Calculated properties

B1 MgO, B-on-Mg substitution neighboring a vacant O site, charge +1, atom: B with 2 O at 1.43 Å and 3 Mg at 2.37 to 2.45 Å, part of the defect; HSE06 ΔSCF on r²SCAN geometries (remark: such values missed their lab check, which had only other elements); B 1s core-level binding energy shift relative to substitutional B on the Mg site in charge state +1 -2.08 eV
Ta(CH₃)(NH) adsorbed on (101̄1)-oriented ε-TaN terminated by nitrogen atoms; r²SCAN+rVV10//rev-vdW-DF2 (remark: the same calculation in rev-vdW-DF2 missed its lab check); formation energy referenced to solid Ta and gas-phase CH₄, NH₃ and H₂ -1.21 eV
ZnTe (F-43m), N on Te's site, charge -1, no free-carrier scattering, 1e20 defects/cm³, 300 K, relaxation-time approximation; HSE06 (partly with r²SCAN force constants) + T-matrix and Boltzmann transport (remark: the same calculation in r2SCAN missed its lab check on dopants that give free carriers; the defect's scattering is probably a little low); phonon frequency at 50% cumulative lattice thermal conductivity 0.89 THz; cutoff phonon mean free path for 50% accumulation of κ_lat 390 nm
α-cristobalite SiO2(101) with 4.9 single silanols per nm², band of the Si-O stretch of O bonded to B and Si (mixed with the B-Cl stretch of Cl bonded to B; one mode per cell) at the reacting site after the step O-SiMe3* + BCl3 → O-BCl2* + SiMe3Cl (earlier: SiMe3(NMe2) binds at O-H and loses NMe2 as HNMe2), 1.6 nm² cell; GGA-PBEsol (remark: the product may have lower forms); average bond length for the stretching mode 1.648 angstrom
NO on Ir(111) with 7.8 preadsorbed CO per nm², surface cell area 1.03 nm²; rev-vdW-DF2; adsorbate net charge from Bader charge analysis -0.53 e; work function shift upon adsorption 0.07 eV; largest harmonic frequency of the adsorbed species 1438 cm^-1
an O vacancy near the interface of amorphous Al2O3 on β-Ga2O3(-201), 3.3 Å into the β-Ga2O3 from interface 1; HISS (remark: one site in one model; the same calculation in HSE06 missed its lab check); (+2/0) charge transition level above the VBM of β-Ga₂O₃ 3.76 eV
interstitial O near the interface of amorphous HfO2 on monolayer MoS2, 5.5 Å into the amorphous HfO2 from interface 1, bonded to 1 Hf + 1 O at charge +1, bonded to 3 Hf at charge -2; TASK (remark: one site in one model; shallow levels aren't counted; includes a wider rearrangement of the stack; the defect moves or rebonds away from this site; its depth differs with its charge); equilibrium charge state at E_F = E_VBM of monolayer MoS₂ 0.00 e; energetically most favourable defect charge with the Fermi level at the CB edge of a single MoS₂ layer -2 e
galena (PbS) (Fm3̄m), Pt-on-Pb substitution, each chemical potential set to the energy per atom of the pure element; r²SCAN+rVV10 with HSE06 band edges (remark: not checked against measurements); midgap formation energy 2.05 eV; most stable charge state with the Fermi level at midgap -2 e
4H-SiC, As-on-Si substitution neighboring a F-on-C substitution, 4H polytype, charge +1, spin 1/2, on the hexagonal site of Si and the quasi-cubic site of C, about C1 symmetry, nucleus: Si with 4 C at 1.88 to 1.90 Å, 2.96 Å from the atom with the most spin; DD-PBE0 on HSE06 geometries (remark: the isotropic part lacks core polarization); isotropic hyperfine constant a(²⁹Si) -26.3 MHz; b(²⁹Si) (A∥ = a + 2b) -1.89 MHz
reaction Zr(CH3O)* + H* → Zr* + CH3OH* on Si-terminated ZrSi2(021) (axes c < a < b); rev-vdW-DF2 (remark: this method missed its lab check; the path's real top is probably higher; only an estimate, as no saddle converged); activation barrier from reactants adsorbed at infinite separation 2.31 eV
monoclinic HfO2 (P21/c), Ta on Hf's site next to interstitial N, charge +1, spin 1/2, about C1 symmetry, nucleus: N with 1 O at 1.34 Å, 1 Ta at 2.10 Å and 2 Hf at 2.20 to 2.44 Å, part of the defect and with the most spin; PBEsol on HSE06 geometries (remark: this charge is never the stable one); ¹⁴N isotropic hyperfine coupling constant 9.84 MHz; axial part b of the ¹⁴N hyperfine interaction (A∥ = a_iso + 2b) 24.9 MHz; ¹⁴N nuclear quadrupole coupling constant -4.38 MHz; Voronoi spin population of the atom 0.475 electrons
amorphous In-Zn oxide (In:Zn = 1:1), Zn atom (bonded to 4 O; 3.46 Å from the defect) at an O vacancy (charge 0; the missing O was bonded to 1 In and 2 Zn; nearest metals Zn at 1.7 Å, In at 1.8 Å, Zn at 2.3 Å, Zn at 3.4 Å and Zn at 3.5 Å); LAK on r²SCAN geometries (remark: such values missed their lab check; a learned potential made the glass; the structure isn't a minimum in HSE06); electric quadrupole interaction constant C_Q(⁶⁷Zn) 34.1 MHz
dissociation of Ta(CH₃)₃Cl₂* into Ta(CH₃)₃Cl* and Cl* on the Al-terminated Al₃Ta(110) surface precovered with 17.2 Al atoms/nm², surface cell area 1.4 nm²; rev-vdW-DF2 (remark: this method missed its lab check on clean surfaces' barriers); activation barrier relative to the adsorbed reactant 0.32 eV; transition-state level on the energy profile, with the gas-phase reactant as zero -0.18 eV
pristine W(110), C atom (bonded to O and Ru, and to 2 W of the surface) of intact adsorbed RuCpEt(CO)2, coverage = 0.88/nm2; RPBE ΔSCF on r²SCAN+rVV10 geometries (remark: its lab check passed, but had no case like this); binding energy of the C 1s photoemission line (zero at the Fermi level, calibrated using one measured line) 284.70 eV
gaseous MoO2(OH)2, name: dihydroxodioxomolybdenum; G0W0@ωB97X-D3(BJ)//ωB97X-D3(BJ) (remark: not checked against measurements); binding energy of occupied level 7 counted down from the HOMO, degenerate levels counted once 15.0 eV; binding energy of occupied level 8 counted down from the HOMO, degenerate levels counted once 18.0 eV; binding energy of occupied level 9 counted down from the HOMO, degenerate levels counted once 28.5 eV; binding energy of occupied level 10 counted down from the HOMO, degenerate levels counted once 31.4 eV
In₂O₃ in the amorphous state, In atom (neighbours O at 2.11, 2.11, 2.12, 2.18 and 2.19 Å; nearest metal In at 3.24 Å; 2.35 Å from the defect) at an O vacancy (charge +2; the missing O was bonded to 3 In; nearest metals In at 2.2 Å, In at 2.3 Å, In at 2.4 Å, In at 3.1 Å and In at 3.2 Å); HSE06 on r²SCAN geometries (remark: such values missed their lab check, which had only other elements; a learned potential made the glass); ¹¹⁵In C_Q 223 MHz; asymmetry parameter of the nuclear quadrupole interaction 0.60
ZnS (F4̄3m), Ag_i at the core of the undissociated screw dislocation, Burgers vector 1/2⟨110⟩, line along ⟨110⟩, core structure: shuffle set, in the middle of a six-membered ring, one defect per 15.2 Å of line; r²SCAN; nearest-neighbour distance of Ag in the bulk, charge state +1 2.56 angstrom; Löwdin atomic charge on Ag in the bulk (q = +1) 0.56 e
α-AlF3 (R-3c), interstitial Mn; HSE (remark: a lower state may be missing; this method missed its lab check on levels); 300 K emission peak width (FWHM) for capture of a VBM hole by the +1 charge state 0.80 eV
the reaction Si2H6* → 2 SiH3* on Si-terminated IrSi(011) (axes b < a < c) precovered with 5.1 F per nm², 1.57 nm² cell; r²SCAN+rVV10//rev-vdW-DF2 (remark: the same calculation in rev-vdW-DF2 missed its lab check on clean surfaces' barriers; an adsorbed state may be short-lived; it may split as it lands; only an estimate, as no saddle converged; further bonds break past the saddle); activation barrier relative to the adsorbed reactant 0.64 eV
Ga₂O₃ in the amorphous state, O atom (bonded to 3 Ga; 3.96 Å from the defect) at interstitial H (charge -1; as a hydroxyl; nearest metals Ga at 2.4 Å, Ga at 2.4 Å, Ga at 2.5 Å, Ga at 3.0 Å and Ga at 3.2 Å); r²SCAN (remark: such values missed their lab check; a learned potential made the glass; metals trap two of the electrons); ¹⁷O quadrupolar coupling constant C_Q 5.44 MHz; asymmetry parameter of the nuclear quadrupole interaction 0.28
pristine Pt(111), S atom (bonded to H and C, and to Pt of the surface) of intact adsorbed EtSH, coverage = 0.94/nm2; r²SCAN on r²SCAN+rVV10 geometries; net Bader charge of the sulfur atom in the ground state 0.19 e; atoms-in-molecules (AIM) charge on S with the core vacancy present and its charge counted -0.05 e; increase in the adsorbate's Bader electron population with the core hole (an overestimate of the charge transfer) 0.69
2% biaxially compression-strained free-standing 2H-WS₂ monolayer carrying a single Ni adatom; r²SCAN+rVV10 (remark: not checked against measurements); ΔH_f(q = 0) vs fcc Ni 1.93 eV
non-crystalline In–Ga–Zn oxide with [In]:[Ga]:[Zn] = 1:3:6, Zn atom (bonded to 4 O at 1.95 to 2.16 Å), defect-free, melt-quenched sample 5; HSE06 on r²SCAN geometries (remark: such values missed their lab check; a learned potential made the glass); electric quadrupole interaction constant C_Q(⁶⁷Zn) 23.1 MHz
CdTe (F4̄3m), hydrostatic tensile loading; r²SCAN; stiffness of the softest long-wavelength acoustic mode at 8% mean linear strain 9.7 GPa; stiffness of the softest long-wavelength acoustic mode at 10% mean linear strain 6.0 GPa
monoclinic HfO2(001) on amorphous SiO2, O atom (bonded to 1 Si at 1.59 Å and 1 Hf at 1.98 Å with an angle of 144°; 4.5 Å from the defect's centre; 1.3 Å into the amorphous SiO2 from the interface) at an O vacancy (charge 0; 0.6 Å into the amorphous SiO2 from the interface) in a stack; HSE (remark: one small model of the interface); ground-state O partial charge from intrinsic atomic orbitals -0.84 e
Ga_Si near the Si₃N₄/GaN polar-face interfaces, depth 1.7 Å in a-Si₃N₄ from interface 1 with the Ga face (0001) of GaN, site with 4 N neighbours; HISS (remark: one site in one model; the same calculation in HSE06 missed its lab check); 0/-1 CTL relative to the GaN VBM 1.30 eV
Hf₂Si₂O₅N₂ in the amorphous state, reaction Si-N + H2 → Si-H + H-N of one molecule with one Si-N bond, for a single 1.71 Å bond selected for its low transition-state energy, attacked Si coordinated by 2 O and 2 N, leaving N by 1 Si and 3 Hf at 84°, 123° and 134° to that bond; rev-vdW-DF2 on r²SCAN+rVV10 geometries (remark: barely checked against measurements; a learned potential made the glass; other bonds change too; probably about 0.2 eV too low, to judge by coupled cluster on molecules; the search is unsure in glasses with a metal; the attacked bond doesn't fully break; a higher saddle may lie on the way); energy of the activated complex relative to the free gas and the bare glass 1.40 eV; ΔE‡ relative to the molecule's lowest minimum beside the bond 1.26 eV
the reaction Rh(Me-amd)(CO)2* → Rh(CO)2* + Me-amd* on Rh(111) precovered with 10.2 Si per nm², 1.57 nm² cell, Me-amd: N,N'-dimethylacetamidinate; optB88-vdW//rev-vdW-DF2 (remark: the same calculation in rev-vdW-DF2 missed its lab check on clean surfaces' barriers; the surface itself rearranges); activation barrier relative to the adsorbed reactant 0.07 eV; transition-state level on the energy profile, with the gas-phase reactant as zero -3.40 eV
ZB GaAs, Mg-on-Ga substitution neighboring a vacant As site, charge 0, atom: Mg with 3 As at 2.60 to 2.64 Å and 1 Ga at 3.15 Å, part of the defect; r²SCAN ΔSCF (remark: such values missed their lab check, which had only other elements; one k-point can split like atoms by about 0.3 eV; the frozen core may make Mg's shifts 10 to 20% too large); Mg 2p core-level binding energy shift relative to substitutional Mg on the Ga site in charge state -1 1.06 eV; Mg 2p initial-state CLS vs. Mg_Ga (q = -1) 1.25 eV; final-state relaxation contribution to the Mg 2p BE shift (reference: Mg on the Ga sublattice at charge -1) -0.19 eV
interstitial H in amorphous In-Si oxide (In:Si = 5:1), mean over sites; HISS (remark: a learned potential made the glass; not checked against measurements; some of its traps are shallow in r2SCAN, and may ionise in a larger cell); E_CBM - E(+/-) -0.46 eV; trap depth below E_C of the (+1/-1) level, after any downhill migration hop in each charge state -0.52 eV
a-Si₃N₄ surface model with 4.3 NH₂ sites and 4.3 NH sites per nm², etch step (*N)2SiF2 + HF(g) + H2O(g) → (*N)SiF3 + *NH + H2O(g) (HF breaking the Si-N back bond, with H2O as the proton's relay; once the site has reacted with 1 HF), at the Si atom initially bonded to two F (1.59, 1.60 Å) and two N (1.71, 1.73 Å), 1.71 Å bond cleaved, 1.16 nm² surface cell; r²SCAN+rVV10 (remark: this method missed its lab check on barriers; its edge-sharing tetrahedra may be unusually reactive; one patch of a glass that a learned potential made; one site of one small amorphous model; the surface is metastable, as it has a lower form); ΔE‡ measured from the separated reactants 0.03 eV; ΔE‡_rev (adsorbed products → TS) 1.47 eV
Al₃Ru₂ (I4/mmm), Fe dissolved, element-rich limits at μ_i = μ_i(pure element) or where a vacancy formation energy reaches zero, other compounds neglected; PBEsol on r²SCAN geometries (remark: the same calculation in r2SCAN missed its lab check; this route is in doubt); activation energy for Ru-vacancy-mediated diffusion at equilibrium under Ru-rich conditions, referenced to the most stable site 6.10 eV; activation energy for Al-vacancy-mediated diffusion at equilibrium under Ru-rich conditions, referenced to the most stable site 2.72 eV; activation energy for Ru-vacancy-mediated diffusion at equilibrium under Al-rich conditions, referenced to the most stable site 3.69 eV; activation energy for Al-vacancy-mediated diffusion at equilibrium under Al-rich conditions, referenced to the most stable site 5.90 eV